Computed values

According to r²SCAN, the C54 TiSi2(001) / 7 atomic planes of N-terminated rock-salt TiN(111) / bcc Mo(110) junction (layer sequence from the bottom, lattice-matched with 7:18:20 surface cells, maximum strain of 3.1%, close-packed rows rotated 15° and 0°, each relative to the crystal below, lattice parameters a < b < c) (remark: an idealized interface; a lower structure may exist) has a net Bader charge per unit area of the lower TiSi2 of 13.2 e/nm², a σ_Bader(TiN) of -23.0 e/nm² and a σ_Bader(Mo, top) of 9.9 e/nm².